DFT results

LAK on r²SCAN geometries run on amorphous In-Ga-Zn-O (In:Ga:Zn = 3:2:1), O atom (bonded to 2 In, 1 Ga and 1 Zn; 3.24 Å from the defect) at an O vacancy (charge 0; the missing O was bonded to 1 In and 2 Ga; nearest metals Ga at 1.5 Å, Ga at 1.7 Å, In at 2.7 Å, Ga at 3.3 Å and Zn at 3.6 Å) (remark: such values missed their lab check; a learned potential made the glass; the sign means little, as η is near 1) finished: ¹⁷O C_Q = -2.60 MHz
r²SCAN with semicore states run on a-GaZnO (Ga:Zn = 1:1), O atom (bonded to 1 Ga and 2 Zn at 1.82 to 1.94 Å), pristine structure from quench run 3 (remark: such values missed their lab check; a learned potential made the glass) finished: ¹⁷O C_Q = 4.48 MHz
LAK on r²SCAN geometries run on a-GaZnO (Ga:Zn = 1:5), O atom (bonded to 1 Ga and 3 Zn; 2.49 Å from the defect) (the higher in coupling of 2 such) at an O vacancy holding one H (charge +1; as H on metal; the missing O was bonded to 5 Zn; nearest metals Zn at 1.9 Å, Zn at 2.3 Å, Zn at 2.3 Å, Zn at 2.4 Å and Zn at 2.7 Å) (remark: such values missed their lab check; a learned potential made the glass) finished: ¹⁷O C_Q = -2.95 MHz
LAK on r²SCAN geometries run on amorphous In-Ga-Zn-O (In:Ga:Zn = 4:1:1), O atom (bonded to 3 In at 2.08 to 2.13 Å), pristine structure from quench run 5 (remark: such values missed their lab check; a learned potential made the glass) finished: ¹⁷O C_Q = 4.04 MHz
r2SCAN meta-GGA run on a-InZnO (In:Zn = 1:3), O atom (bonded to 2 In and 1 Zn; 3.25 Å from the defect) at an O vacancy holding two H (charge 0; as two H on metals; the missing O was bonded to 3 In and 1 Zn; nearest metals In at 1.7 Å, Zn at 2.3 Å, In at 2.4 Å, In at 2.7 Å and In at 3.6 Å) (remark: such values missed their lab check; a learned potential made the glass) finished: ¹⁷O C_Q = 4.83 MHz, asymmetry parameter η of the electric field gradient tensor = 0.19
HSE06 on r²SCAN geometries run on a-InGaO (In:Ga = 1:5), O atom (bonded to 2 Ga; 2.94 Å from the defect) at an O vacancy (charge 0; the missing O was bonded to 1 In and 2 Ga; nearest metals Ga at 1.3 Å, Ga at 1.4 Å, In at 2.6 Å, Ga at 3.3 Å and In at 3.7 Å) (remark: such values missed their lab check; a learned potential made the glass) finished: ¹⁷O C_Q = -7.30 MHz
r2SCAN meta-GGA run on amorphous In-Ga-Zn-O (In:Ga:Zn = 2:3:1), O atom (bonded to 2 In and 1 Ga; 3.99 Å from the defect) at an O vacancy holding one H (charge -1; as H on metal; the missing O was bonded to 1 In, 2 Ga and 1 Zn; nearest metals Ga at 1.6 Å, Ga at 1.8 Å, Zn at 2.5 Å, In at 2.8 Å and Ga at 3.3 Å) (remark: such values missed their lab check; a learned potential made the glass; metals trap two of the electrons, and in HSE06 such forms are almost never as stable as charge +1) finished: ¹⁷O C_Q = -2.45 MHz, asymmetry parameter η of the electric field gradient tensor = 0.62
LAK on r²SCAN geometries run on amorphous In-Ga-Zn-O (In:Ga:Zn = 2:1:3), O atom (bonded to 2 In and 2 Zn at 1.92 to 2.12 Å), pristine structure from quench run 3 (remark: such values missed their lab check; a learned potential made the glass) finished: ¹⁷O C_Q = 3.60 MHz
LAK on r²SCAN geometries run on a-InGaO (In:Ga = 1:1), O atom (of a hydroxyl; neighbours In at 2.17 Å (which has 6 O), In at 2.40 Å (5 O), In at 2.47 Å (6 O); H at 0.972 Å; 0.97 Å from the defect) at an O vacancy holding two H (charge +2; as one H on metal and a hydroxyl; the missing O was bonded to 2 In and 1 Ga; nearest metals Ga at 1.8 Å, In at 2.3 Å, In at 2.9 Å, In at 3.7 Å and Ga at 3.7 Å) (remark: such values missed their lab check; a learned potential made the glass) finished: ¹⁷O C_Q = -6.20 MHz, asymmetry parameter η of the electric field gradient tensor = 0.52
r²SCAN with semicore states run on amorphous In-Ga-Zn-O (In:Ga:Zn = 1:4:1), O atom (bonded to 3 Ga at 1.82 to 1.97 Å), pristine structure from quench run 6 (remark: such values missed their lab check; a learned potential made the glass) finished: ¹⁷O C_Q = 5.45 MHz
r2SCAN meta-GGA run on amorphous In-Zn oxide (In:Zn = 1:2), O atom (bonded to 4 Zn; 3.10 Å from the defect) at interstitial H (charge +1; as a hydroxyl; nearest metals Zn at 2.4 Å, Zn at 2.5 Å, Zn at 2.6 Å, Zn at 2.7 Å and In at 2.7 Å) (remark: such values missed their lab check; a learned potential made the glass) finished: ¹⁷O C_Q = -0.99 MHz, asymmetry parameter η of the electric field gradient tensor = 0.82
r2SCAN meta-GGA run on a-GaZnO (Ga:Zn = 2:1), O atom (bonded to 2 Ga and 1 Zn; 2.46 Å from the defect) at interstitial H (charge +1; as a hydroxyl; nearest metals Ga at 2.3 Å, Zn at 2.4 Å, Ga at 2.5 Å, Ga at 2.5 Å and Zn at 2.6 Å) (remark: such values missed their lab check; a learned potential made the glass) finished: ¹⁷O C_Q = 5.39 MHz, asymmetry parameter η of the electric field gradient tensor = 0.46